F1 Li4 O4 V1 [P2$_1$], carriers: both / hybrid DFT (HSE06) / HSE06 mean effective mass m* of the heavier charge carrier 15.41 m₀